DFT results

Calculations on the adsorbed product of the step O-AlMe(OiPr)* + H → O-Al(OiPr)(CH2)* + H2 (earlier: AlMe2(OiPr) monomer binds at O-H and loses Me as CH4) on α-cristobalite SiO2(101) with 4.9 single silanols per nm² (coverage 0.61 per nm²) with r2SCAN on r2SCAN+rVV10 geometries (remark: the product may have lower forms) yield a ΔE_vac (adsorbate-covered minus adsorbate-free surface) of -0.16 eV.